An iridium interstitial defect in monoclinic HfO₂ (P2₁/c) (charge 0, spin 1/2, about C1 symmetry, nucleus: O with 3 Hf at 2.05 to 2.18 Å and 1 Ir at 2.47 Å, 2.47 Å from the atom with the most spin) was studied in PBEsol on HSE06 geometries (remark: this charge is never the stable one), where its isotropic hyperfine parameter a for ¹⁷O equals -57.1 MHz, its electron–nuclear dipolar coupling constant T for ¹⁷O (A∥ = A_iso + 2T) equals -21.9 MHz and its atomic spin population (Voronoi partitioning) equals 0.151 electrons.